At the PBEsol on HSE06 geometries level, the V_N-Si_B associate in h-boron nitride (at the measured lattice, charge +1, spin 1/2, about C2 symmetry) shows a total spin population on the B atoms of 0.63 electrons, a total spin population on the N atoms of 0.18 electrons and a total spin population on the Si atoms of 0.19 electrons.